DFT results

transition-state theory on r²SCAN+rVV10 run on methylated a-SiO2 slab modeling SiOCH, bearing 2.8 Si-CH3 groups and 1.4 OH groups per nm², reaction OH* + HexSH → C6H13S* + H2O (HexSH = hexanethiol), 1.45 nm² cell, gas at 10 Pa (remark: not checked against measurements; one patch of a glass that a learned potential made; the slab may have a lower form) finished: EA (Arrhenius) for volatile product desorption at 250 °C = 0.26 eV, base-10 logarithm of the Arrhenius A factor for release of the gaseous product from the surface, in s⁻¹, at 250 °C = 14.4, log10 k in s⁻¹ for the product desorption step at 250 °C = 11.9